Simulation summary

- N₂H₄(ads) → NH₂NH(ads) + H(ads) on Mo(321) at a CH₂CHCH₂ precoverage of 2.7 nm⁻², in-plane cell area 1.11 nm²: r2SCAN+rVV10//rev-vdW-DF2 (remark: the same calculation in rev-vdW-DF2 missed its lab check on clean surfaces' barriers) activation barrier for the back reaction starting from separately adsorbed products 1.52 eV, ΔΔE_TS (covered − clean, each vs. gas phase) 0.41 eV